Within a learned potential, amorphous Ge23S77 is found to have a ρ<sub>mass</sub> of 2.254 g/cm³, an atomic number density of 32.80 atoms/nm³ and a ⟨CN⟩ of 2.47. Within r2SCAN, amorphous As37S39Se24 (remark: a learned potential made the glass) is found to have an ε<sub>s</sub> of 10.4.